Formula; Symmetry; System; Functional; Remark; Result
AuAgCl₄; -; neutral antisite Cl on the Au sublattice in a sheet, 36-atom host supercell; DFT (PBEsol); -; electron affinity 5.79 eV
Bi4V2O11; P-1; Mg substituting for Bi (site 2 of 2), 1 in 8; HSE06 hybrid DFT; -; "calculated widest gap near the Fermi level 2.065 eV; calculated gap between filled and empty levels 1.052 eV; net spin moment of the cell 1 μB; largest spin moment on one atom 0.168 μB"
GaNbZr; No. 139; -; DFT-LDA; doubtful: it includes the strain energy of another functional's geometry; formation energy -0.47 eV/atom
Al₄La; No. 71; Y dopant on a La site, substitution level 1/5; DFT (PBEsol); -; density of states within about 0.4 eV of the Fermi level 0.495 states/eV per atom
Sn₂ZrHf₂S₁₀; No. 8; neutral antisite Zr on the Sn sublattice (site 2 of 2), 30-atom host supercell; r²SCAN+D3(BJ); -; "mean outward shift of the defect site's first shell of neighbours -0.002 Å; largest shift of a host atom 0.133 Å"
(1 0 0)-oriented CdNa₂GeO₄ surface; No. 82; 7.7 Å thick layer; DFT (PBEsol); -; electron affinity 4.43 eV
AuIrRhRuMg₄; No. 10; -; PET-OMAD-S (machine-learned potential); -; volume 15.1 Å³/atom
ScAuAg; I4mm; (110) surface, 12.4 Å film; TM; -; work function 4.21 eV